1. fluorinated β-Ga<sub>2</sub>O<sub>3</sub> (010) surface with an F coverage of 11.6 nm⁻², ligand transfer F* + B(OCH3)3 → OCH3* + BF(OCH3)2, which hands OCH3 to a top Ga atom (originally bonded to 3 F and 2 O), 1.37 nm² surface cell: r2SCAN+rVV10 (remark: the surface is metastable, as it has a lower form) change in zero-point energy on adsorption, before reaction 0 eV, ZPE correction to the reaction energy (separated reactants → separated products) 0.01 eV
2. hydroxylated anatase TiO<sub>2</sub>(001) with 4.7×10¹⁴ cm⁻² terminal OH groups, reaction OH* + AcOH → OAc* + H2O (surface group's replacement), 1.28 nm² surface cell: r2SCAN+rVV10 zero-point vibrational contribution to ΔE<sub>ads</sub> in the pre-reaction state 0.04 eV, ZPE correction to the reaction energy, separated reactants → separated products -0.05 eV